Relaxed structures from a DFT study of SiI2CH3 adsorbed on Si/Ti-terminated C54-TiSi2(131) (axes a < b < c)

They can include metastable forms and reference structures, such as a clean host or a free molecule. Learned potentials proposed many of the starting structures, and made any amorphous part.

A slab (CH3I2Si49Ti24), relaxed in rev-vdW-DF2 with the first 36 atoms held:
79
Lattice="11.2998 0 0 -0.3276 9.7828 0 0 0 25" pbc="T T F"
Ti 2.534 0.134 6.02
Si -0.004 1.211 6
Si 8.731 2.317 6.04
Ti 6.192 3.394 6.02
Si 3.653 4.472 6
Si 1.088 5.578 6.04
Ti 9.849 6.655 6.02
Si 7.311 7.733 6
Si 4.746 8.839 6.04
Si 6.667 0.95 6.575
Si 4.103 2.057 6.615
Ti 1.564 3.134 6.596
Si 10.325 4.211 6.575
Si 7.76 5.317 6.615
Ti 5.221 6.395 6.596
Si 2.682 7.472 6.575
Si 0.117 8.578 6.615
Ti 8.879 9.656 6.596
Si 4.083 0.167 8.302
Si 1.518 1.274 8.342
Ti 10.279 2.351 8.322
Si 7.74 3.428 8.302
Si 5.175 4.535 8.342
Ti 2.636 5.612 8.322
Si 0.098 6.689 8.302
Si 8.832 7.796 8.342
Ti 6.294 8.873 8.322
Si 8.189 1.013 8.918
Ti 5.651 2.09 8.898
Si 3.112 3.168 8.878
Si 0.547 4.274 8.918
Ti 9.308 5.351 8.898
Si 6.769 6.428 8.878
Si 4.204 7.535 8.918
Ti 1.666 8.612 8.898
Si 10.427 9.69 8.878
Si 0.523 2.378 10.631
Si 4.166 5.647 10.62
Ti 10.37 7.834 10.644
Si 7.827 8.919 10.61
Si 5.607 0.26 10.684
Ti 3.046 1.329 10.681
Si 9.25 3.529 10.693
Ti 6.699 4.596 10.686
Si 1.617 6.773 10.674
Si 7.22 2.155 11.182
Ti 2.085 4.298 11.221
Si 10.88 5.41 11.206
Ti 5.744 7.561 11.182
Si 3.253 8.661 11.175
Si 0.653 9.738 11.238
Ti 9.727 1.053 11.258
Si 4.6 3.265 11.286
Si 8.274 6.526 11.27
Ti 7.141 0.284 12.901
Si 4.691 1.289 12.903
Ti 10.783 3.557 12.894
Ti 3.141 6.798 12.881
Si 0.681 7.839 12.903
Si 9.255 8.926 12.857
Si 2.007 2.464 13.002
Si 8.328 4.596 12.951
Si 5.617 5.74 12.959
Si -0.028 1.04 13.428
Ti 6.195 3.283 13.446
Si 8.659 2.194 13.504
Si 3.617 4.319 13.512
Si 1.106 5.368 13.522
Ti 9.873 6.565 13.53
Si 7.208 7.573 13.483
Si 4.776 8.613 13.491
Ti 2.262 9.769 13.482
Si 11.01 0.404 15.674
I 10.096 7.67 16.183
I 2.258 0.344 16.302
H 9.108 1.285 16.979
C 10.2 1.326 17.103
H 10.52 2.379 17.067
H 10.476 0.891 18.075

A slab (CH3I2Si49Ti24), relaxed in rev-vdW-DF2 with the first 36 atoms held:
79
Lattice="11.2998 0 0 -0.3276 9.7828 0 0 0 25" pbc="T T F"
Ti 2.534 0.134 6.02
Si -0.004 1.211 6
Si 8.731 2.317 6.04
Ti 6.192 3.394 6.02
Si 3.653 4.472 6
Si 1.088 5.578 6.04
Ti 9.849 6.655 6.02
Si 7.311 7.733 6
Si 4.746 8.839 6.04
Si 6.667 0.95 6.575
Si 4.103 2.057 6.615
Ti 1.564 3.134 6.596
Si 10.325 4.211 6.575
Si 7.76 5.317 6.615
Ti 5.221 6.395 6.596
Si 2.682 7.472 6.575
Si 0.117 8.578 6.615
Ti 8.879 9.656 6.596
Si 4.083 0.167 8.302
Si 1.518 1.274 8.342
Ti 10.279 2.351 8.322
Si 7.74 3.428 8.302
Si 5.175 4.535 8.342
Ti 2.636 5.612 8.322
Si 0.098 6.689 8.302
Si 8.832 7.796 8.342
Ti 6.294 8.873 8.322
Si 8.189 1.013 8.918
Ti 5.651 2.09 8.898
Si 3.112 3.168 8.878
Si 0.547 4.274 8.918
Ti 9.308 5.351 8.898
Si 6.769 6.428 8.878
Si 4.204 7.535 8.918
Ti 1.666 8.612 8.898
Si 10.427 9.69 8.878
Si 0.525 2.377 10.638
Ti 6.696 4.597 10.643
Si 4.176 5.653 10.622
Si 7.834 8.914 10.623
Si 5.596 0.259 10.687
Ti 3.055 1.327 10.675
Si 9.263 3.511 10.678
Si 1.618 6.769 10.68
Ti 10.365 7.84 10.683
Ti 9.732 1.026 11.241
Si 7.209 2.155 11.19
Ti 2.11 4.293 11.177
Si 10.884 5.394 11.198
Ti 5.746 7.566 11.182
Si 3.246 8.663 11.179
Si 4.614 3.264 11.29
Si 8.267 6.526 11.256
Si 0.634 9.766 11.28
Si 8.253 4.581 12.803
Ti 7.139 0.271 12.886
Si 4.677 1.29 12.912
Ti 10.737 3.556 12.95
Ti 3.145 6.793 12.888
Si 0.695 7.757 12.9
Si 1.982 2.49 12.981
Si 5.636 5.738 12.953
Si 9.273 8.938 12.981
Si 0.043 0.985 13.44
Ti 2.221 9.77 13.436
Si 8.684 2.156 13.452
Ti 6.212 3.276 13.545
Si 3.627 4.3 13.493
Si 1.185 5.278 13.511
Si 7.202 7.574 13.493
Si 4.763 8.623 13.518
Ti 9.873 6.458 13.553
Si 9.933 3.978 15.307
I 7.281 3.807 16.117
I 9.976 6.714 16.262
H 10.627 2.229 16.878
C 10.722 3.326 16.9
H 0.492 3.587 16.887
H 10.259 3.717 17.815

A slab (CH3I2Si49Ti24), relaxed in rev-vdW-DF2 with the first 36 atoms held:
79
Lattice="11.2998 0 0 -0.3276 9.7828 0 0 0 25" pbc="T T F"
Ti 2.534 0.134 6.02
Si -0.004 1.211 6
Si 8.731 2.317 6.04
Ti 6.192 3.394 6.02
Si 3.653 4.472 6
Si 1.088 5.578 6.04
Ti 9.849 6.655 6.02
Si 7.311 7.733 6
Si 4.746 8.839 6.04
Si 6.667 0.95 6.575
Si 4.103 2.057 6.615
Ti 1.564 3.134 6.596
Si 10.325 4.211 6.575
Si 7.76 5.317 6.615
Ti 5.221 6.395 6.596
Si 2.682 7.472 6.575
Si 0.117 8.578 6.615
Ti 8.879 9.656 6.596
Si 4.083 0.167 8.302
Si 1.518 1.274 8.342
Ti 10.279 2.351 8.322
Si 7.74 3.428 8.302
Si 5.175 4.535 8.342
Ti 2.636 5.612 8.322
Si 0.098 6.689 8.302
Si 8.832 7.796 8.342
Ti 6.294 8.873 8.322
Si 8.189 1.013 8.918
Ti 5.651 2.09 8.898
Si 3.112 3.168 8.878
Si 0.547 4.274 8.918
Ti 9.308 5.351 8.898
Si 6.769 6.428 8.878
Si 4.204 7.535 8.918
Ti 1.666 8.612 8.898
Si 10.427 9.69 8.878
Si 5.632 0.223 10.628
Si 0.493 2.403 10.592
Si 4.175 5.652 10.645
Ti 10.361 7.848 10.639
Si 7.852 8.901 10.599
Si 9.24 3.526 10.687
Ti 6.708 4.597 10.668
Si 1.64 6.779 10.684
Ti 3.045 1.333 10.752
Ti 9.729 1.04 11.181
Si 7.219 2.144 11.184
Ti 2.085 4.297 11.233
Si 10.887 5.419 11.179
Ti 5.775 7.556 11.165
Si 3.252 8.659 11.22
Si 0.927 0.008 11.255
Si 8.271 6.521 11.261
Si 4.619 3.26 11.361
Ti 7.191 0.243 12.846
Si 0.611 7.823 12.794
Ti 10.76 3.547 12.873
Si 8.322 4.543 12.871
Si 4.791 1.169 12.967
Si 1.823 2.437 12.973
Si 5.639 5.773 13.017
Ti 3.109 6.893 13.035
Si 9.326 8.979 12.951
Ti 2.544 0.021 13.48
Si 11.138 1.077 13.524
Si 8.736 2.09 13.498
Si 3.582 4.428 13.46
Si 1.018 5.407 13.513
Ti 9.843 6.518 13.455
Si 7.309 7.541 13.492
Si 4.949 8.537 13.529
Ti 6.188 3.249 13.595
Si 3.599 2.387 14.669
I 2.307 8.203 15.721
I 6.613 3.692 16.178
C 3.279 2.314 16.527
H 2.229 2.035 16.694
H 3.927 1.558 16.993
H 3.483 3.291 16.986

A slab (CH3I2Si49Ti24), relaxed in rev-vdW-DF2 with the first 36 atoms held:
79
Lattice="11.2998 0 0 -0.3276 9.7828 0 0 0 25" pbc="T T F"
Ti 2.534 0.134 6.02
Si -0.004 1.211 6
Si 8.731 2.317 6.04
Ti 6.192 3.394 6.02
Si 3.653 4.472 6
Si 1.088 5.578 6.04
Ti 9.849 6.655 6.02
Si 7.311 7.733 6
Si 4.746 8.839 6.04
Si 6.667 0.95 6.575
Si 4.103 2.057 6.615
Ti 1.564 3.134 6.596
Si 10.325 4.211 6.575
Si 7.76 5.317 6.615
Ti 5.221 6.395 6.596
Si 2.682 7.472 6.575
Si 0.117 8.578 6.615
Ti 8.879 9.656 6.596
Si 4.083 0.167 8.302
Si 1.518 1.274 8.342
Ti 10.279 2.351 8.322
Si 7.74 3.428 8.302
Si 5.175 4.535 8.342
Ti 2.636 5.612 8.322
Si 0.098 6.689 8.302
Si 8.832 7.796 8.342
Ti 6.294 8.873 8.322
Si 8.189 1.013 8.918
Ti 5.651 2.09 8.898
Si 3.112 3.168 8.878
Si 0.547 4.274 8.918
Ti 9.308 5.351 8.898
Si 6.769 6.428 8.878
Si 4.204 7.535 8.918
Ti 1.666 8.612 8.898
Si 10.427 9.69 8.878
Si 0.52 2.394 10.623
Ti 10.361 7.843 10.622
Si 7.847 8.903 10.618
Si 5.613 0.247 10.68
Ti 3.034 1.331 10.684
Si 9.249 3.51 10.678
Ti 6.713 4.578 10.67
Si 4.171 5.678 10.66
Si 1.635 6.77 10.671
Ti 9.752 1.039 11.166
Si 7.222 2.132 11.21
Ti 2.084 4.297 11.194
Si 10.885 5.405 11.178
Ti 5.76 7.578 11.23
Si 3.236 8.663 11.216
Si 0.936 0.004 11.266
Si 4.607 3.294 11.27
Si 8.273 6.513 11.269
Si 4.514 1.396 12.84
Si 0.606 7.799 12.764
Ti 7.171 0.262 12.912
Ti 10.785 3.522 12.871
Si 8.337 4.509 12.882
Si 1.953 2.481 13.021
Si 5.598 5.701 12.975
Ti 3.102 6.858 13.024
Si 9.325 8.997 12.956
Ti 9.846 6.511 13.449
Si 7.361 7.488 13.438
Si 11.244 1.042 13.478
Si 8.811 2.053 13.505
Si 3.524 4.339 13.502
Si 1.033 5.38 13.492
Si 4.841 8.591 13.497
Ti 2.175 9.74 13.532
Ti 6.21 3.211 13.578
Si 5.587 0.811 14.83
I 2.024 8.019 15.699
I 6.327 3.905 16.157
C 5.07 0.573 16.629
H 4.532 9.294 16.814
H 4.187 1.175 16.882
H 5.915 0.905 17.25

A slab (CH3I2Si49Ti24), relaxed in rev-vdW-DF2 with the first 36 atoms held:
79
Lattice="11.2998 0 0 -0.3276 9.7828 0 0 0 25" pbc="T T F"
Ti 2.534 0.134 6.02
Si -0.004 1.211 6
Si 8.731 2.317 6.04
Ti 6.192 3.394 6.02
Si 3.653 4.472 6
Si 1.088 5.578 6.04
Ti 9.849 6.655 6.02
Si 7.311 7.733 6
Si 4.746 8.839 6.04
Si 6.667 0.95 6.575
Si 4.103 2.057 6.615
Ti 1.564 3.134 6.596
Si 10.325 4.211 6.575
Si 7.76 5.317 6.615
Ti 5.221 6.395 6.596
Si 2.682 7.472 6.575
Si 0.117 8.578 6.615
Ti 8.879 9.656 6.596
Si 4.083 0.167 8.302
Si 1.518 1.274 8.342
Ti 10.279 2.351 8.322
Si 7.74 3.428 8.302
Si 5.175 4.535 8.342
Ti 2.636 5.612 8.322
Si 0.098 6.689 8.302
Si 8.832 7.796 8.342
Ti 6.294 8.873 8.322
Si 8.189 1.013 8.918
Ti 5.651 2.09 8.898
Si 3.112 3.168 8.878
Si 0.547 4.274 8.918
Ti 9.308 5.351 8.898
Si 6.769 6.428 8.878
Si 4.204 7.535 8.918
Ti 1.666 8.612 8.898
Si 10.427 9.69 8.878
Si 0.517 2.392 10.623
Si 4.182 5.638 10.638
Ti 10.353 7.859 10.643
Si 7.831 8.914 10.622
Si 5.601 0.247 10.681
Ti 3.05 1.318 10.683
Si 9.252 3.52 10.687
Ti 6.712 4.588 10.675
Si 1.619 6.773 10.678
Ti 9.73 1.044 11.182
Si 7.229 2.14 11.18
Ti 2.09 4.287 11.238
Si 10.865 5.416 11.189
Ti 5.766 7.553 11.179
Si 3.24 8.655 11.199
Si 0.951 0.004 11.255
Si 4.619 3.244 11.281
Si 8.27 6.525 11.29
Si 0.61 7.843 12.803
Ti 7.128 0.271 12.889
Si 4.678 1.235 12.903
Ti 10.795 3.531 12.884
Si 8.334 4.55 12.914
Ti 3.092 6.816 12.95
Si 1.96 2.419 12.978
Si 5.639 5.75 12.981
Si 9.293 8.999 12.953
Ti 6.205 3.249 13.437
Si 3.7 4.25 13.443
Si 1.038 5.416 13.448
Si 11.187 1.053 13.49
Si 8.746 2.101 13.52
Ti 9.868 6.539 13.546
Si 7.281 7.561 13.492
Si 4.838 8.539 13.514
Ti 2.226 9.724 13.551
Si 2.302 7.237 15.307
I 10.937 7.055 16.116
I 2.658 0.189 16.258
H 3.023 5.506 16.893
C 3.08 6.606 16.913
H 4.141 6.903 16.926
H 2.585 6.982 17.817

A slab (CH3I2Si49Ti24), relaxed in rev-vdW-DF2 with the first 36 atoms held:
79
Lattice="11.2998 0 0 -0.3276 9.7828 0 0 0 25" pbc="T T F"
Ti 2.534 0.134 6.02
Si -0.004 1.211 6
Si 8.731 2.317 6.04
Ti 6.192 3.394 6.02
Si 3.653 4.472 6
Si 1.088 5.578 6.04
Ti 9.849 6.655 6.02
Si 7.311 7.733 6
Si 4.746 8.839 6.04
Si 6.667 0.95 6.575
Si 4.103 2.057 6.615
Ti 1.564 3.134 6.596
Si 10.325 4.211 6.575
Si 7.76 5.317 6.615
Ti 5.221 6.395 6.596
Si 2.682 7.472 6.575
Si 0.117 8.578 6.615
Ti 8.879 9.656 6.596
Si 4.083 0.167 8.302
Si 1.518 1.274 8.342
Ti 10.279 2.351 8.322
Si 7.74 3.428 8.302
Si 5.175 4.535 8.342
Ti 2.636 5.612 8.322
Si 0.098 6.689 8.302
Si 8.832 7.796 8.342
Ti 6.294 8.873 8.322
Si 8.189 1.013 8.918
Ti 5.651 2.09 8.898
Si 3.112 3.168 8.878
Si 0.547 4.274 8.918
Ti 9.308 5.351 8.898
Si 6.769 6.428 8.878
Si 4.204 7.535 8.918
Ti 1.666 8.612 8.898
Si 10.427 9.69 8.878
Si 0.518 2.392 10.623
Si 4.181 5.638 10.638
Ti 10.352 7.858 10.642
Si 7.831 8.914 10.621
Si 5.601 0.247 10.681
Ti 3.05 1.317 10.682
Si 9.251 3.52 10.687
Ti 6.712 4.588 10.674
Si 1.618 6.773 10.678
Ti 9.73 1.044 11.182
Si 7.229 2.14 11.179
Ti 2.089 4.286 11.24
Si 10.864 5.416 11.189
Ti 5.766 7.553 11.179
Si 3.24 8.654 11.199
Si 0.951 0.004 11.254
Si 4.619 3.244 11.282
Si 8.27 6.524 11.29
Si 0.608 7.844 12.804
Ti 7.127 0.27 12.888
Si 4.679 1.234 12.903
Ti 10.795 3.53 12.884
Si 8.334 4.55 12.913
Ti 3.092 6.814 12.949
Si 1.961 2.417 12.978
Si 5.639 5.75 12.98
Si 9.292 8.999 12.952
Ti 6.205 3.249 13.437
Si 3.701 4.25 13.445
Si 1.035 5.418 13.448
Si 11.187 1.053 13.491
Si 8.744 2.101 13.519
Ti 9.867 6.54 13.546
Si 7.28 7.561 13.492
Si 4.837 8.537 13.513
Ti 2.226 9.723 13.552
Si 2.3 7.229 15.303
I 10.931 7.057 16.114
I 2.657 0.191 16.26
H 2.976 5.5 16.913
C 3.066 6.598 16.915
H 4.134 6.864 16.919
H 2.583 7.002 17.813
